Q: What does r2SCAN+rVV10 on rescaled rev-vdW-DF2 geometries give for a single Ni_Si defect 0.6 Å beneath the Si-terminated (111) surface of C54-TiSi$_{2}$ (shortest axis a, longest axis c, nickel relaxes out of the lattice site) (remark: the same calculation in rev-vdW-DF2 missed its lab check on pure metals; the clean surface is partly reconstructed)?
A: The energy of substituting an atom from ferromagnetic solid nickel for silicon, with the removed atom going to solid silicon is 0.30 eV and the E$_{seg}$ (vs. equivalent site 4.4 Å deep, negative when this site is preferred) is -0.41 eV.

Task: estimate the r2SCAN with semicore states result for an In atom (bonded to 5 O at 2.07 to 2.32 Å) (the lower in coupling of 2 such) in amorphous In-Ga-Zn-O (In:Ga:Zn = 2:1:1) (defect-free, melt-quenched sample 7) (remark: such values missed their lab check, which had only other elements; a learned potential made the glass; the sign means little, as η is near 1).
Answer: indium-115 quadrupolar coupling C_Q 192 MHz

Task: estimate the HSE06 result for wurtzite Al0.75Sc0.25N with Ti on 8.33% of the cation sites and C on 8.33% of the anion sites (stress-free, one quasi-random Al32Sc12Ti4C4N44 cell, single domain) (remark: not checked against measurements).
Answer: piezoelectric coefficient e$_{33}$ 2.61 C/m2, piezoelectric coefficient e$_{31}$ -0.69 C/m2, piezoelectric coefficient e$_{15}$ -0.19 C/m2 and thin-film piezoelectric stress constant e31,f (clamped) -2.27 C/m2

Q: What does r2SCAN with a full core hole give for an O atom (of a hydroxyl; neighbours Zn at 1.98 Å (which has 4 O), Zn at 2.05 Å (4 O), Zn at 2.06 Å (4 O); H at 0.989 Å; 0.99 Å from the defect) at interstitial H (charge +1; as a hydroxyl; nearest metals Zn at 2.3 Å, Zn at 2.4 Å, Zn at 2.8 Å, In at 2.9 Å and Zn at 2.9 Å) in amorphous In-Ga-Zn-O (In:Ga:Zn = 4:2:3) (remark: such values missed their lab check; a learned potential made the glass)?
A: The defect-induced shift of the same atom's O K-edge onset is 1.50 eV and the O K-edge absorption centroid shift relative to the same atom without the defect is 0.74 eV.

Task: estimate the r2SCAN+rVV10 result for the reaction O-H* + HfCl4 → O-HfCl3* + HCl at a full inhibitor layer of benzotriazole (bound by benzotriazole + OH* → C6H4N3* + H2O; 2.1 per nm²), less one molecule per cell, on amorphous SiO$_{2}$ surface with an OH density of 4.1 nm⁻² (1.45 nm² of surface per supercell) (remark: not checked against measurements; one patch of a glass that a learned potential made; the reference layer relaxed to a lower form; the slab has a lower form).
Answer: apparent barrier (transition state vs. separated reactants) -0.24 eV, E$_{TS}$ − E$_{IS}$, with the adsorbed state as initial state (IS) 1.21 eV, ΔE$_{TS}$ = E$_{TS}$(with inhibitor) − E$_{TS}$(without inhibitor), best site on each surface 0.49 eV, adsorbed-product state energy with respect to the isolated reactants -0.46 eV and energy of the separated products relative to the separated reactants -0.45 eV

Task: estimate the PBEsol result for tetragonal (P42/nmc) ZrO2 with Si on 6.25% of the cation sites (clamped to the polar phase's (111) plane at 0% biaxial strain, in its own lowest orientation, one quasi-random Zr30Si2O64 cell) (remark: not checked against measurements).
Answer: mean electronic dielectric constant 5.42

Task: estimate the r2SCAN on r2SCAN+rVV10 geometries result for a Cl atom (bonded to Sn, and to Ru of the surface; Cl-Sn 2.73 Å, Cl-surface Ru 2.48 Å) of intact adsorbed SnCl4 on bare RuAl (110) substrate (coverage 1.00 × 10¹⁴ cm⁻²) (remark: partly dissociated, with a bond stretched by over 18%; at best metastable, as a reacted form is lower).
Answer: net Bader charge of the chlorine atom in the ground state -0.59 e, Bader charge on Cl in the core-hole state, including the charge of the hole -0.04 e and number of electrons gained by the adsorbate on core-hole formation from Bader analysis, which overestimates the charge transfer 0.61

Task: estimate the r2SCAN+rVV10 on rescaled PBEsol geometries result for the step edge parallel to [1$\bar{1}$1] between (110) terraces of Mo (molybdenum) (Im$\bar{3}$m, No. 229) (no reconstruction, monolayer-high, from the (5 4 $\bar{1}$) vicinal surface with 11.5 Å wide terraces) (remark: such dipoles came out smaller than the few measured ones).
Answer: step dipole per period along the edge (positive values lower the work function) 0.169 D

Q: What does r2SCAN+rVV10 give for a shorted capacitor of wurtzite Al0.75Sc0.25N (0001) between Si-ended NiSi2(111) electrodes (8 cation planes thick, ordered alloy with zigzag chains of the rarer cation, fluorite-type NiSi2 strained to fit the film, abrupt single-domain model, at the interface that the polarization points away from) (remark: not checked against measurements)?
A: The distance between the film's outermost cation plane and the first electrode plane is 2.42 Å, the vertical buckling in the electrode's terminating layer at the interface is 0.05 Å, the electrode Bader charge (half nearest the interface) is 4.94 e/nm², the mean QTAIM charge of the outermost N atoms in the film is -2.23 e and the signed distance from the film's outermost cation plane to its outermost nitrogen atom (outward positive) is 0.76 Å.

Task: estimate the B3LYP-D4/C-PCM with no outer waters result for [RuF(OH)$_{4}$(H$_{2}$O)]2− in water (octahedral, one unpaired electron).
Answer: O–H bond length for the most positively charged H 0.972 Å, vibrational ZPE 202.9 kJ/mol and CN(Ru) 6

Q: What does PBE0-D3(BJ)//ωB97X-D3(BJ) give for the gas-phase dissociative ionization e⁻ + Al(CF3)3 → Al(CF3)2⁺ (rearranged) + CF3 + 2 e⁻ (remark: not checked against measurements)?
A: The E$_{th}$ (thermochemical, 0 K) is 8.41 eV.

Task: estimate the HSE06 on r2SCAN geometries result for an In atom (bonded to 6 O; 2.55 Å from the defect) at an O vacancy holding one H (charge -1; as H on metal; the missing O was bonded to 4 In; nearest metals In at 1.9 Å, In at 2.1 Å, In at 2.3 Å, In at 2.6 Å and Zn at 3.1 Å) in indium zinc oxide (amorphous, 1 In per 1 Zn) (remark: such values missed their lab check, which had only other elements; a learned potential made the glass; it may ionize in a larger cell; metals trap two of the electrons, and in HSE06 such forms are almost never as stable as charge +1; the sign means little, as η is near 1).
Answer: indium-115 quadrupolar coupling C_Q -290 MHz